First-principles data

Crystal & System & Theory & Remark & Adsorption energy before reaction (negative if bound) [eV] \\
\hline
(100)-oriented LiF surface & ligand transfer F* + Zn(acac)2 → acac* + ZnF(acac), which hands acac to a top Li atom (originally bonded to 5 F), 1.18 nm² cell & HSE06-D3(BJ)//r2SCAN+rVV10 & not checked against measurements; crowded by its periodic images & -1.57 \\